With r2SCAN+rVV10, we obtain for Al$_5$RhW$_2$ (P4/mmm, #123) a calculated band-gap energy of 0.00 eV.